crystal, space group, system, theory, result
In₃AlAs₂Sb₂, P4̄m2, -, mBEEF, ΔHf -0.29 eV per atom
SrCaS₂O₈, R3̄, under uniaxial strain of +1.6% in the [0001] direction, HSE06, average transverse strain -0.420 %